First-principles data

DFT-PBEsol run on Zn4MgSrP4 (C2/m) finished: static permittivity = 30.7
DFT-r2SCAN run on BeB2S4 (Pna2_1) finished: static permittivity = 7.6
DFT-r2SCAN run on rubidium fluoroborate (RbBF4) (I4_1/amd) finished: static permittivity = 4.6
DFT-r2SCAN run on Mg9Se8I2 (P-3m1) finished: static permittivity = 12.2
DFT-r2SCAN run on TlAuZrTe3 (Cmc21) finished: static permittivity = 32.0
r2SCAN+rVV10 run on PbSb2Te4 (P-3m1) finished: static permittivity = 98.2
DFT-r2SCAN run on RbInO4H4 (C2) finished: static permittivity = 8.5
DFT-PBEsol run on dilithium tetraborate (Li2B4O7) (I4_1cd) finished: static permittivity = 6.2 [experiment: static permittivity = 9.5 (single crystal, (110) cut, <001> propagation SAW substrate)]
DFT-r2SCAN run on wurtzite LiBr (P63mc) finished: static permittivity = 4.6 [experiment: LiBr (Fm-3m): static permittivity = 13.25]
DFT-r2SCAN run on sodium metaaluminate (NaAlO2) (I-42d) finished: static permittivity = 6.6
r2SCAN+D4 run on tungsten(VI) oxytetrachloride (WOCl4) (I4) finished: static permittivity = 5.6
r2SCAN+rVV10 run on Lu2Te3 (Fddd) finished: static permittivity = 17.0
DFT-r2SCAN run on KAlSi2O6 (P1) finished: static permittivity = 5.3 [experiment: KAlSi2O6 (leucite, I41/a): static permittivity = 6.8]
DFT-r2SCAN run on beryllium tungstate (BeWO4) (F-43m) finished: static permittivity = 4.0
DFT-r2SCAN run on yavapaiite-type BaHfP2O8 finished: static permittivity = 12.3
r2SCAN+D4 run on niobium dioxychloride (NbO2Cl) (P2_1/m) finished: static permittivity = 11.2
DFT-r2SCAN run on niobia (Nb2O5) (P1) finished: static permittivity = 30.6 [experiment: Nb2O5 (amorphous): static permittivity = 40]
DFT-r2SCAN run on ScTm3Te6 (C2/m) finished: static permittivity = 21.9
DFT-r2SCAN run on Ga3Sc5O12 (Ia-3d) finished: static permittivity = 67.2
r2SCAN+rVV10 run on CsZn2Cl5 (P31m) finished: static permittivity = 5.8
r2SCAN+rVV10 run on BeN3Br (P2/c) finished: static permittivity = 4.9
r2SCAN+rVV10 run on CdZrF6 (R-3) finished: static permittivity = 8.1
DFT-HSE06 run on cubic lithium zinc antimonide finished: static permittivity = 21.3
DFT-r2SCAN run on AgCs3O (P6_3/mmc) finished: static permittivity = 10.0